compound	symmetry	functional	result
BeBaH₄	P4₂/nmc	r²SCAN	magnitude of CQ(Be) 0.033 MHz; highest Be NQR frequency 0.016 MHz; EFG Vzz (H) 0.76 ×10²¹ V/m²; H quadrupolar asymmetry parameter ηQ 0.03; magnitude of CQ(H) 0.053 MHz; highest H NQR frequency 0.040 MHz
Co₂CaSi₃	Cmcm	r²SCAN	magnitude of CQ(Co) 27.8 MHz; highest Co NQR frequency 5.91 MHz
Pd₉ZrCa₂	P4/mmm	r²SCAN	magnitude of CQ(Zr) 0.469 MHz; highest Zr NQR frequency 0.141 MHz
InMgKI₄	P2₁/m	r²SCAN+rVV10	magnitude of CQ(Mg) 1.39 MHz; highest Mg NQR frequency 0.400 MHz; EFG Vzz (In) 3.49 ×10²¹ V/m²; In quadrupolar asymmetry parameter ηQ 0.40; magnitude of CQ(In) 65.1 MHz; highest In NQR frequency 10.7 MHz